{"compound": "AsGa3N2", "space_group": "I-4m2", "method": "DFT (LDA)", "mean atomic volume [Å³ per atom]": 14.2}
{"compound": "CeIrSi3", "space_group": "I4mm", "system": "in the LuIrSi3 lattice", "method": "SevenNet-0 (machine-learned potential)", "lowest zone-center optical phonon frequency (negative if imaginary) [1/cm]": 75.92}
{"compound": "AgAsBa2O6", "space_group": "I4/m", "method": "SevenNet-l3i5 (machine-learned potential)", "remark": "doubtful: it relaxed to a cell whose proportions differ from the given one's by over 8%; without LO-TO splitting", "highest-frequency Γ mode without LO–TO splitting [1/cm]": 592}
{"compound": "chalcopyrite BCuSe2", "system": "-1.5% strain applied along the [001] axis", "method": "DFT-HSE06", "calculated energy gap [eV]": 2.31}
{"compound": "InO4P", "space_group": "I4_1/amd", "measured": "InO4P (orthorhombic, Cmcm): band gap 4.5 eV", "method": "DD-RSH-CAM", "calculated energy gap [eV]": 6.99}
{"compound": "Br5Cs2Mo", "space_group": "P4/mmm", "method": "DFT-PBEsol", "remark": "not the ground state", "density of states N(E) averaged over approximately EF ± 0.2 eV [states/eV per atom]": 0.378, "DOS spin polarization near EF [%]": 100, "Hill shear modulus [GPa]": 6.98, "Hill Young's modulus EH [GPa]": 17.56, "C11 [GPa]": 19.09, "C12 [GPa]": 2.18}
{"compound": "AgAlCd2Se4", "space_group": "I-42m", "method": "N12", "mh* (harmonic average over directions) [m_e]": 0.350, "Hill shear modulus [GPa]": 17.90, "Hill Young's modulus EH [GPa]": 48.15, "C11 [GPa]": 68.20, "C12 [GPa]": 44.20}
{"compound": "BaHfP2", "space_group": "R-3m", "method": "DFT (LDA)", "mean atomic volume [Å³ per atom]": 23.1}
{"compound": "Nb3Pd", "space_group": "Cmmm", "method": "DFT-HSE06", "Fermi velocity averaged over the Fermi surface [10⁵ m/s]": 5.148}
{"compound": "CdMgSSe", "space_group": "P3m1", "system": "at 8 gigapascals", "method": "DFT (LDA)", "mean atomic volume [Å³ per atom]": 22.0}
{"compound": "Cl2SZn2", "space_group": "P-3m1", "method": "rVV10", "lowest zone-center optical phonon frequency (negative if imaginary) [1/cm]": -34.24}
{"compound": "Li2Nb2Se3O", "space_group": "P3m1", "method": "DFT-HSE06", "E_form [eV/atom]": -1.36}
{"compound": "B2GaP2Sb", "space_group": "P3m1", "method": "BEEF-vdW", "remark": "without LO-TO splitting", "highest-frequency Γ mode without LO–TO splitting [1/cm]": 701}
{"compound": "B2O6PbSn", "space_group": "R-3", "system": "+3% strain applied along the [0001] axis", "method": "DFT-r2SCAN", "lowest zone-center optical phonon frequency (negative if imaginary) [1/cm]": 80.19, "orientationally averaged electronic relative permittivity εr,∞": 3.679, "n_avg (long-wavelength limit, mean over directions)": 1.918, "optical anisotropy Δn (ne − no)": -0.065}
{"compound": "Al2Fe5", "space_group": "R-3m", "method": "DFT-PBEsol", "bulk modulus B [GPa]": 180}
{"compound": "ordered Mg0.5Zn0.5O", "space_group": "I4_1/amd", "method": "vdW-DF3-opt1", "mean atomic volume [Å³ per atom]": 9.6}
{"compound": "CuNb2Sb3", "space_group": "P-4m2", "system": "-1.5% strain applied along the [001] axis", "method": "PET-MAD-S 1.6 (machine-learned potential)", "mean atomic volume [Å³ per atom]": 19.8}
{"compound": "InMgPt2", "space_group": "I4/mmm", "method": "optB88-vdW", "lowest zone-center optical phonon frequency (negative if imaginary) [1/cm]": 71.35}
{"compound": "CsLi2O4RbZn2", "space_group": "C222", "method": "AM05+U", "remark": "doubtful: it includes the strain energy of another functional's geometry", "ΔH_mix relative to RbLiZnO2 (I-4m2) and CsLiZnO2 (I-4m2) [meV per atom]": 1.178}
{"compound": "CaSiTeO6", "space_group": "P-6c2", "system": "+4.5% uniaxial strain along [0001]", "method": "r2SCAN+D3(BJ)-ATM", "static εr": 9.2}
{"compound": "Ba2CaSe4Sn", "space_group": "P2/m", "method": "DFT-PBEsol", "static εr": 23.3}
{"compound": "Ti3C2As", "space_group": "P63/mmc", "method": "DFT-PBEsol", "density of states N(E) averaged over approximately EF ± 0.4 eV [states/eV per atom]": 0.437, "Hill shear modulus [GPa]": 97.89, "Hill Young's modulus EH [GPa]": 252.8, "C11 [GPa]": 290.1, "C12 [GPa]": 167.1, "C13 [GPa]": 146.2}
{"compound": "Cu3NaS4Ti", "space_group": "P-43m", "method": "PET-OMat-S (machine-learned potential)", "Hill shear modulus [GPa]": 18.22, "Hill Young's modulus EH [GPa]": 49.19, "C11 [GPa]": 90.57, "C12 [GPa]": 36.48, "C44 [GPa]": 13.92, "ν (Hill average)": 0.350}
{"compound": "chalcopyrite AgGaS2", "measured": "formation enthalpy -302.8 kJ/mol (298 K, EMF)", "method": "optB88-vdW", "E_form [eV/atom]": -0.65}